| formula | symmetry | system | functional | remark | result |
|---|---|---|---|---|---|
| orthorhombic La3LuRu4Sn2 | Amm2 | - | SOGGA | - | near-Fermi-level density of states (DOS, window half-width ≈ 0.2 eV) 0.677 states/eV per atom |
| tetragonal MnCo7 | I4/mmm | - | PBEsol | - | near-Fermi-level density of states (DOS, window half-width ≈ 0.2 eV) 1.363 states/eV per atom; spin polarisation near the Fermi level -72.91 %; maximum site-projected spin moment 2.833 μ_B |
| NbGe | Immm | - | r2SCAN | - | near-Fermi-level density of states (DOS, window half-width ≈ 0.2 eV) 0.265 states/eV per atom; Fermi velocity averaged over the Fermi surface 3.512 10⁵ m/s; Hill shear modulus 76.13 GPa; VRH-averaged elastic modulus E 196.4 GPa; Poisson's ratio (Hill) 0.290; polycrystalline longitudinal elastic wave velocity vl 5.748 km/s |
| rhombohedral PdCuSn6 | R-3 | with the lattice vectors of PdAuSn6 | HSE12 | doubtful | near-Fermi-level density of states (DOS, window half-width ≈ 0.2 eV) 0.361 states/eV per atom |
| MgCo2BiO6 | R3 | at 12 GPa | PBEsol | - | near-Fermi-level density of states (DOS, window half-width ≈ 0.2 eV) 0.375 states/eV per atom |
| Co2CuIn2 | I4/mmm | +2.4% uniaxial strain along [100], other dimensions held | PBEsol | - | near-Fermi-level density of states (DOS, window half-width ≈ 0.2 eV) 0.895 states/eV per atom; spin polarisation near the Fermi level -64.50 %; maximum site-projected spin moment 1.522 μ_B; E_strained − E_unstrained 3.474 meV per atom; axial stress under uniaxial loading (tensile positive) 3.124 GPa |
| rhombohedral phosphorus | R-3m | R-3m symmetry prior to optimization | HSE06+D3(BJ) | - | near-Fermi-level density of states (DOS, window half-width ≈ 0.2 eV) 0.095 states/eV per atom |
| orthorhombic In3AlNP3 | Amm2 | with the lattice vectors of Ga3AlNP3 | LDA | - | near-Fermi-level density of states (DOS, window half-width ≈ 0.2 eV) 0.067 states/eV per atom |
| Sc5IrIn4 | P4/mmm | -0.5% biaxial strain in the (001) plane | vdW-DF-C09 | - | near-Fermi-level density of states (DOS, window half-width ≈ 0.2 eV) 0.854 states/eV per atom |
| tetragonal CaPt2AlSn | P4/nmm | - | HSE06 | - | near-Fermi-level density of states (DOS, window half-width ≈ 0.2 eV) 0.390 states/eV per atom |
| BaSrAl4Ge4 | Cmmm | +4.5% shear strain between [100] and [001] | LDA | - | near-Fermi-level density of states (DOS, window half-width ≈ 0.2 eV) 0.211 states/eV per atom |
| orthorhombic MgMoMn2B4 | Pmmm | - | OFR2 | - | near-Fermi-level density of states (DOS, window half-width ≈ 0.2 eV) 0.488 states/eV per atom |